dried amorphous SiO2, with strained, exposed Si and 1.4 free OH per nm², reaction O-H* + InMe3 → O-InMe2* + CH4 (first ligand exchange), 1.45 nm² cell
functional: transition-state theory on rev-vdW-DF2//r²SCAN+rVV10
remark: r2SCAN+rVV10 missed its lab check on barriers; may bind too strongly, as part of the slab is held; one patch of a glass that a learned potential made
base-10 log of the elementary-step rate constant, in s⁻¹, from the adsorbed initial state at 100 °C: 7.5
base-10 log of the elementary-step rate constant, in s⁻¹, from the adsorbed initial state at 200 °C: 8.5
base-10 log of the elementary-step rate constant, in s⁻¹, from the adsorbed initial state at 300 °C: 9.1
base-10 log of the elementary-step rate constant, in s⁻¹, from the adsorbed initial state at 400 °C: 9.5

β-Si3N4(0001) with a mixed termination of 6.0 NH2 nm⁻² and 6.0 NH nm⁻², etch step (*N)2(*NH)SiF + HF(g) → (*N)2SiF2···*NH2 (HF adding across the Si-N back bond (to *NH); biaxially strained by +4%), 1.62 nm² cell
functional: transition-state theory on HSE06-D3(BJ)//r²SCAN+rVV10
remark: r2SCAN+rVV10 missed its lab check on barriers; a higher saddle may lie on the way
log base 10 of the per-second reaction rate constant of the adsorbed species at 25 °C: -11.7
log base 10 of the per-second reaction rate constant of the adsorbed species at 250 °C: -1.4
log base 10 of the per-second reaction rate constant of the adsorbed species at 600 °C: 4.1

Si(100) (2×1) surface with two H per dimer, one on each dimer atom, reaction Si-H* + SbCl3 → Si-SbCl2* + HCl (ligand exchange on a hydrogen-ended surface), 1.18 nm² cell
functional: transition-state theory on ωB97M-V//r²SCAN+rVV10
remark: not checked against measurements; a lower path may exist
log10[k(300 °C)/s⁻¹], starting from the adsorbed state: -6.5
log10[k(400 °C)/s⁻¹], starting from the adsorbed state: -3.6